Computed values

a shorted capacitor of polar (Pca21) ZrO2 (001) between Mo(110) electrodes, 8 cation planes thick, bcc Mo strained to fit the film, abrupt single-domain model, polarization counted from cubic fluorite, with 1 O added for each outermost cation at its top interface, polarized toward the top interface, at the interface that the polarization points away from
functional: r2SCAN+rVV10
remark: not checked against measurements
areal density of contacts from the film's O to the electrode's Mo: 18.8 per nm²
shortest length of contacts from the film's O to the electrode's Mo: 2.07 Å
mean length of contacts from the film's O to the electrode's Mo: 2.18 Å
areal density of contacts from the film's Zr to the electrode's Mo: 26.3 per nm²
shortest length of contacts from the film's Zr to the electrode's Mo: 2.92 Å
mean length of contacts from the film's Zr to the electrode's Mo: 3.42 Å